aqueous ligand substitution [MoF₅(OH)]⁻ + HF → [MoF₆]⁻ + H₂O by r2SCAN-D4/SMD//B3LYP-D4 with no outer waters (remark: not checked against measurements, and ωB97M-V/SMD's mean absolute error on binding constants is 8.1 log units) => log10 of the equilibrium constant at 25 °C 4.8
aqueous ligand substitution [MoO₃(OH)]⁻ + C₂H₄O₂ → [MoO₃(C₂H₃O₂)]⁻ + H₂O, ligand, in any protonation state: acetate by PBE0-D3(BJ)/SMD//B3LYP-D4 with no outer waters (remark: not checked against measurements, and ωB97M-V/SMD's mean absolute error on binding constants is 8.1 log units) => log10 of the equilibrium constant at 25 °C -1.9